Simulation summary

HSE06-D3(BJ)//r2SCAN+rVV10 with a ωB97M-V cluster correction run on amorphous SiO2 surface with 1.4 free OH/nm², etch step (*O)2SiF2 + HF(g) + H2O(g) → (*O)SiF3 + *OH + H2O(g) (HF breaking the Si-O back bond, with H2O as the proton's relay; once the site has reacted with 1 HF), Si site with initial bond lengths Si-F 1.58, 1.58 Å and Si-O 1.59, 1.61 Å, breaking the 1.61 Å bond, 1.45 nm² cell (remark: r2SCAN+rVV10 missed its lab check on barriers; one patch of a glass that a learned potential made; one site of one small amorphous model; the surface is metastable, as it has a lower form) finished: activation barrier (from the adsorbed state) = 1.12 eV, transition-state energy (relative to the separated reactants) = -0.08 eV, reverse barrier (from the adsorbed products) = 1.33 eV